First-principles data

With DFT-r2SCAN, we obtain for K2NaInO3 in Cmme a formation enthalpy of -1.57 eV per atom. Calculations on Yb3Au2Te4 in F-43m with r2SCAN+rVV10 yield a formation enthalpy of -1.22 eV per atom.